rVV10 gives VSnTe4 in P2/m (on the lattice of VPtTe4) a density of states N(E) averaged over approximately E_F ± 0.2 eV of 0.865 states/eV per atom, a near-E_F spin polarization of 36.79 % and a highest spin magnetic moment among all atomic sites of 1.170 Bohr magnetons.
DFT (LDA) gives InBNP in P-6m2, No. 187 (remark: doubtful: it includes the strain energy of another functional's geometry) a formation energy from the elements of 2.1 eV atom⁻¹.